| Crystal | Space group | System | experimental value | Theory | Result |
|---|---|---|---|---|---|
| cubic BaMoO3 | - | neutral Ba vacancy defect, 35 atoms/cell | - | DFT (r2SCAN) | DOS near EF (about ±0.4 eV) 0.364 states/eV per atom |
| NiIn2 | #140 | (101)-oriented surface, 8.4 Å thick | - | DFT (r2SCAN) | calculated band gap 0.00 eV |
| hafnium(IV) oxide | #29 | (100)-oriented surface, 10.5 Å thick | bulk HfO2 (phase not stated): smallest direct gap 5.9 eV | HSE06@PBE | calculated direct gap Eg,dir 3.576 eV |
| Ta3AlC2 MAX phase | - | substitutional N on the C site, N doping level: 8.33% | - | DFT-PBEsol | a-axis length 3.075 Å; c 19.12 Å; ⟨dNN⟩ (dopant site, 6-fold coordination) 2.202 Å; ΔV/V (per-atom volumes) -0.186 % |